Calculated properties

Task: estimate the r2SCAN+D3(BJ) result for VSn2TaTe2Se6 [Pm, #6].
Answer: Se–neighbour distance averaged over the 3 closest atoms 2.642 Å and Te–neighbour distance averaged over the 3 closest atoms 2.904 Å

Q: What does r2SCAN+D3(BJ) give for SnPt2STe2Se3 [Cm, #8]?
A: The Se–neighbour distance averaged over the 3 closest atoms is 2.619 Å and the Te–neighbour distance averaged over the 3 closest atoms is 2.723 Å.

Task: estimate the r2SCAN+D3(BJ) result for In3GaTeSe3 [Pm].
Answer: Se–neighbour distance averaged over the 3 closest atoms 2.609 Å and Te–neighbour distance averaged over the 3 closest atoms 2.793 Å

Task: estimate the DFT-HSE06 result for KRhSeS [C2/m, #12].
Answer: Se–neighbour distance averaged over the 3 closest atoms 2.498 Å and S–neighbour distance averaged over the 3 closest atoms 2.421 Å